When a Cl atom (in Cl3Hf; bonded to Hf; one of 3 alike) of the adsorbed product of the step O-H* + HfCl4 → O-HfCl3* + HCl on amorphous SiO2 bearing 4.1 OH groups per square nanometer (coverage 0.69 per nm²) is calculated with PBEsol ΔSCF on r²SCAN+rVV10 geometries (remark: its lab check passed, but had no case like this; one small patch, and a learned potential made the glass; the surface is metastable, as it has a lower form; the product may have lower forms), the Cl 2p3/2 XPS binding energy referred to the vacuum level of the surface before adsorption and calibrated to a single measured peak is 204.91 eV.